Calculated properties

MgZnCd4O6 (Cm) by PBE+D3 (remark: doubtful: the cell isn't fully relaxed) => conduction-band effective mass 0.08 m0
Si₆Sn₅Ge (Cm) by r2SCAN meta-GGA => conduction-band effective mass 0.26 m0
α-tin selenide (Pnma), two-dimensional (2D) nanosheet, 3 layers by LAK (remark: doubtful) => conduction-band effective mass 1.77 m0
Mo₃Se₂S₄ (P1) by PBE+D3(BJ) (remark: doubtful) => conduction-band effective mass 1.00 m0
Ga2Al2SbAs3 (R3m) by DFT (PBEsol) => conduction-band effective mass 0.04 m0
Pb₅SSe₄ (Immm) by DFT (PBE) (remark: doubtful) => conduction-band effective mass 0.13 m0
GaS (gallium(II) sulfide) (P6₃mc), two-dimensional (2D) nanosheet, 2 layers by DFT-LDA => conduction-band effective mass 0.47 m0
Ge3Sn3N8 (R-3m) by DFT (PBE) => conduction-band effective mass 0.10 m0